First-principles data

Task: estimate the r2SCAN result for mercury at the Σ5 (210)[001] symmetric tilt grain boundary in fcc aluminum (1 solute atom per 0.89 nm²) (remark: not checked against measurements).
Answer: E_seg^FS (substitutional site in bulk Al → most stable site on either fracture surface, negative = bound) -1.12 eV

Q: What does rev-vdW-DF2 give for the band of the bend of GeH bonded to three Si (2 modes per cell) at the reacting site after the step AsH3(g) → AsH2* + H* (at neighbouring atoms of two dimers in one row (bare Si and bare Ge)) on clean Si(001)-2×1 (2.4 nm² cell) (remark: not checked against measurements; the product may have lower forms)?
A: The out-of-plane IR intensity per cell is 0.0 km/mol.

Q: What does r2SCAN give for 1/2[1-10](111) slip in AlAs (F-43m, No. 216) (shuffle set, 3% compressive strain normal to the slip plane, including work against the constant normal stress)?
A: The magnitude of the slip vector is 4.016 Å.

Q: What does r²SCAN on r²SCAN+rVV10 geometries give for the reaction Sc-O + H2O → Sc-OH + H-O of one molecule with one Sc-O bond in amorphous Sc2O3 network (at one representative 2.31 Å Sc–O bond, attacked Sc coordinated by 7 O, leaving O by 4 Sc at 90°, 100° and 132° to that bond) (remark: barely checked against measurements; a learned potential made the glass; other bonds change too; probably about 0.2 eV too low, to judge by coupled cluster on molecules; the search is unsure in glasses with a metal; includes the molecule's move from another atom, where it may react more easily; a higher saddle may lie on the way)?
A: The activation energy Ea from the lowest-energy pre-reaction state at the bond is 0.81 eV.